compound & system & method & remark & result \\
\hline
bare TiN(100) & ordered monolayer of the amine C10H6F17N (R-NH2 → RNH2*, R = 1H,1H,2H,2H-perfluorodecyl) & r2SCAN+rVV10 on rev-vdW-DF2 geometries & not checked against measurements; a small difference, which magnifies errors & ΔE per added molecule (2.80 → 3.20 molecules/nm², ΔE < 0 favorable) -2.3 eV; ΔE per added molecule (3.20 → 3.74 molecules/nm², ΔE < 0 favorable) -1.4 eV \\
uncovered (10$\bar{1}$0) surface of hexagonal wurtzite-type ZnO & ordered monolayer of the carboxylic acid C12H24O3 (R-COOH → RCOO* + H*, R = 11-hydroxyundecyl, H* on a surface anion) & rev-vdW-DF2 & not checked against measurements; a small difference, which magnifies errors & ΔE per added molecule (2.98 → 3.98 molecules/nm², ΔE < 0 favorable) -2.1 eV; ΔE per added molecule (3.98 → 4.47 molecules/nm², ΔE < 0 favorable) -2.8 eV \\
bare CoSi2(111), ending in a Si-Co-Si trilayer & ordered monolayer of the phosphonic acid C12H27O3P (R-PO(OH)2 → RPO3H* + ½ H2, R = dodecyl) & rev-vdW-DF2 & not checked against measurements; a small difference, which magnifies errors; at one density or more, a proton has passed between the heads, so the equation gives their average form; at one density or more, includes a rearrangement of the surface & ΔE per added molecule (3.28 → 4.10 molecules/nm², ΔE < 0 favorable) -3.5 eV \\
bare Ag(111) substrate & ordered monolayer of the phosphonic acid C12H24F3O3P (R-PO(OH)2 → RPO3H* + ½ H2, R = 12,12,12-trifluorododecyl) & optB88-vdW on rev-vdW-DF2 geometries & not checked against measurements; a small difference, which magnifies errors & ΔE per added molecule (3.47 → 3.97 molecules/nm², ΔE < 0 favorable) -3.3 eV; ΔE per added molecule (3.97 → 4.63 molecules/nm², ΔE < 0 favorable) -2.3 eV \\
bare Ni(111) substrate & ordered monolayer of the alcohol C8H18O (R-OH → RO* + ½ H2, R = octyl) & r2SCAN+rVV10 on rev-vdW-DF2 geometries & not checked against measurements; a small difference, which magnifies errors & ΔE per added molecule (3.85 → 4.81 molecules/nm², ΔE < 0 favorable) -1.5 eV; ΔE per added molecule (4.81 → 5.50 molecules/nm², ΔE < 0 favorable) -0.4 eV \\
bare tetragonal SrTiO3(001), SrO-ended & ordered monolayer of the phosphonic acid C8H19O3P (R-PO(OH)2 → RPO3H* + H*, R = octyl, H* on a surface anion) & optB88-vdW on rev-vdW-DF2 geometries & not checked against measurements; a small difference, which magnifies errors; at one density or more, protons moved, so the layer isn't quite the equation's product; at one density or more, includes a rearrangement of the surface & ΔE per added molecule (2.20 → 3.30 molecules/nm², ΔE < 0 favorable) -3.0 eV \\
uncovered β-Ga$_2$O$_3$ (010) surface & ordered monolayer of the thiol C18H38S (R-SH → RS* + H*, R = octadecyl, H* on a surface anion) & rev-vdW-DF2 & not checked against measurements; the uncoated surface has a lower, rebuilt form; a small difference, which magnifies errors; at one density or more, includes a rearrangement of the surface & ΔE per added molecule (1.46 → 2.91 molecules/nm², ΔE < 0 favorable) -3.3 eV \\
bare Rh(111) & ordered monolayer of the alkyne C20H38 (R-C≡CH → RCC* + ½ H2, R = octadecyl) & rev-vdW-DF2 & not checked against measurements; a small difference, which magnifies errors & ΔE per added molecule (4.02 → 4.60 molecules/nm², ΔE < 0 favorable) -3.1 eV; ΔE per added molecule (4.60 → 5.36 molecules/nm², ΔE < 0 favorable) -2.6 eV \\
bare Al(111) substrate & ordered monolayer of the phosphonic acid C6H7O3P (R-PO(OH)2 → RPO3* + H2, R = phenyl) & rev-vdW-DF2 & not checked against measurements; a thicker slab binds a little more weakly; a small difference, which magnifies errors; at one density or more, the molecules pull a cation off the surface, and may etch it & ΔE per added molecule (4.15 → 4.84 molecules/nm², ΔE < 0 favorable) -8.2 eV \\
clean rutile TiO$_2$(110) & ordered monolayer of the carboxylic acid C7H6O2 (R-COOH → RCOO* + H*, R = phenyl, H* on a surface anion) & optB88-vdW on rev-vdW-DF2 geometries & not checked against measurements; sensitive to the slab's thickness; a small difference, which magnifies errors & ΔE per added molecule (2.61 → 3.49 molecules/nm², ΔE < 0 favorable) -1.8 eV \\